First-principles data

r2SCAN+rVV10 run on octafluorocyclobutane adsorbed on α-cristobalite SiO2(101) with 4.9 Si-CH3 per nm², coverage 0.61 per nm², intact (remark: not checked against measurements) finished: adsorption energy, defined as E(adsorbate/surface) − E(surface) − E(free adsorbate) = -0.33 eV
r2SCAN + transition-state theory with a kT/h prefactor run on O vacancy near the interface of HfO2/SiO2 on Si(001), 0.1 Å into the amorphous HfO2 from interface 2, the first interface of SiO2 with HfO2, total charge +1, reaction: H in the O vacancy → the vacancy + H on a nearby anion (remark: one path at one site in one model; not checked against measurements) finished: order of magnitude, log10(k/s⁻¹), of the forward rate with zero-point vibrational energy correction at 125 °C = -11.2, order of magnitude, log10(k/s⁻¹), of the forward rate with zero-point vibrational energy correction at 400 °C = -1.1